Computed values

Q: What does SCAN give for Fe4PtNi2 [R-3m]?
A: The net magnetic moment is 1.99 μB/atom.

Task: estimate the DFT-r2SCAN result for LiNiIrO4 [P1].
Answer: net magnetic moment 0.00 μB/atom

Task: estimate the DFT-r2SCAN result for PbRuO3 [Pm-3m] (in the unit cell of BaRuO3).
Answer: net magnetic moment 0.46 μB/atom

Task: estimate the PBE+U result for MgMnFeO4 [Pmn2_1].
Answer: net magnetic moment 0.00 μB/atom

Q: What does DFT (LDA) give for TaCo [Pm-3m] (remark: not the ground state)?
A: The net magnetic moment is 0.00 μB/atom.

Task: estimate the DFT-HSE06 result for VTiO4 [Cmmm].
Answer: net magnetic moment 0.17 μB/atom

Q: What does DFT-PBEsol give for MnZnSe2 [C2/m] ((001) plane strained biaxially by -2%)?
A: The net magnetic moment is 0.00 μB/atom.

Q: What does DFT-r2SCAN give for EuAgO2 [R-3m]?
A: The net magnetic moment is 1.50 μB/atom.

Experiment gives Co (Im-3m) a saturation moment per atom of 1.41 μB (bcc).
Task: estimate the LAK result for Co (cobalt) [Im-3m].
Answer: net magnetic moment 1.91 μB/atom

Task: estimate the vdW-DF-C09 result for Co3Zn2O8 [P63mc] (+1% biaxial strain in the (0001) plane).
Answer: net magnetic moment 0.23 μB/atom

Task: estimate the DFT-PBEsol result for Mg2CoZnO4 [P4mm] (remark: not the ground state).
Answer: net magnetic moment 0.36 μB/atom

Task: estimate the DFT-PBEsol result for CdMnS2 [C2/m] (+3% biaxial strain in the (001) plane).
Answer: net magnetic moment 0.00 μB/atom

Q: What does DFT (LDA) give for L10-ordered MnGa ((001) plane strained biaxially by +0.5%)?
A: The net magnetic moment is 1.26 μB/atom.

Task: estimate the PBE+D3(BJ) result for VTi2S2Se4 [C2/m].
Answer: net magnetic moment 0.12 μB/atom

Q: What does BLYP give for NbReS4 [P-3m1] (remark: doubtful: the smearing may have much effect on the result)?
A: The net magnetic moment is 0.00 μB/atom.

Task: estimate the DFT-r2SCAN result for TiAl3O6 [R3] ((0001) plane strained biaxially by +2.25%).
Answer: net magnetic moment 0.10 μB/atom